DFT results

r2SCAN gives an O atom (bonded to 1 In, 1 Ga and 2 Zn; 2.50 Å from the defect) at an O vacancy holding one H (charge +1; as H on metal; the missing O was bonded to 2 Ga and 1 Zn; nearest metals Ga at 1.7 Å, Zn at 1.8 Å, Ga at 2.1 Å, Zn at 3.6 Å and In at 3.6 Å) in InGaZnO4 (amorphous, quench rate = 3 K/ps) (remark: not checked against measurements; a learned potential made the glass; includes a lasting rearrangement of the glass; without the cell's charged background, about 0.2 eV higher per unit of positive charge; with the core hole its sign may differ) an initial-state O 1s core-level binding energy shift relative to the O average in the defect-free film of -0.04 eV and a ΔE_B(O 1s, initial state) with respect to the same site in the defect-free cell of 0.23 eV.